La2PdIn3 (Pmm2)
functional: r²SCAN
plasma frequency ω_p: 3.43 eV
rms Fermi velocity ⟨v_F²⟩^(1/2): 4.68 ×10⁵ m/s
bulk resistivity × electron mean free path: 20.8 ×10⁻¹⁶ Ω m²
minimum unscreened plasma frequency: 1.89 eV
plasma frequency along the direction where it is highest: 4.96 eV
best-axis ρλ: 10.1 ×10⁻¹⁶ Ω m²

La3Ru2Ga7 (Cmmm)
functional: r²SCAN
plasma frequency ω_p: 2.29 eV
rms Fermi velocity ⟨v_F²⟩^(1/2): 2.85 ×10⁵ m/s
bulk resistivity × electron mean free path: 31.0 ×10⁻¹⁶ Ω m²
minimum unscreened plasma frequency: 2.15 eV
plasma frequency along the direction where it is highest: 2.55 eV
best-axis ρλ: 26.6 ×10⁻¹⁶ Ω m²

NbPd6Bi (P4/mmm)
functional: r²SCAN
plasma frequency ω_p: 3.73 eV
rms Fermi velocity ⟨v_F²⟩^(1/2): 3.80 ×10⁵ m/s
bulk resistivity × electron mean free path: 14.9 ×10⁻¹⁶ Ω m²
minimum unscreened plasma frequency: 3.69 eV
plasma frequency along the direction where it is highest: 3.75 eV
best-axis ρλ: 14.7 ×10⁻¹⁶ Ω m²

Sc4Ni2CuZn (R-3m)
functional: r²SCAN
plasma frequency ω_p: 4.50 eV
rms Fermi velocity ⟨v_F²⟩^(1/2): 4.50 ×10⁵ m/s
bulk resistivity × electron mean free path: 11.5 ×10⁻¹⁶ Ω m²
minimum unscreened plasma frequency: 4.46 eV
plasma frequency along the direction where it is highest: 4.53 eV
best-axis ρλ: 11.4 ×10⁻¹⁶ Ω m²